First-principles data

At the rev-vdW-DF2 level, adsorbed BCl₃ on Ir(111) shows a closest B(ads)–Ir(surf) contact of 2.13 Å, a closest Cl(ads)–Ir(surf) contact of 2.44 Å and a largest Cl-B bond length inside the adsorbate of 1.97 Å.